Calculated properties

Li2CaRh2Ga2 in R-3m by r2SCAN+rVV10 -> theoretical VBM–CBM gap 0.00 eV